Calculated properties

With r2SCAN, we obtain for Cs$_{2}$SICl$_{3}$Br$_{2}$ [Fmm2] an electron effective mass m* of 0.54 m_0. Calculations on BaHfN$_{2}$ [I-42d] with GLLB-SC yield an electron effective mass m* of 0.37 m_0. Calculations on Mg2CdZnO4 [I-42m] with TASK yield an electron effective mass m* of 0.33 m_0. With PBEsol+U, we obtain for Cu$_{2}$HgSiSe$_{4}$ [I-42m] an electron effective mass m* of 0.06 m_0. Calculations on CaAg$_{2}$TiS$_{4}$ [I-4] with PBEsol yield an electron effective mass m* of 0.99 m_0. With r2SCAN, we obtain for BeCuGaTe$_{3}$ [Cm] an electron effective mass m* of 0.21 m_0. With r2SCAN, we obtain for CsKHgTe [F-43m] an electron effective mass m* of 0.36 m_0. With r2SCAN, we obtain for MgGeN$_{2}$ [R-3m] an electron effective mass m* of 0.22 m_0.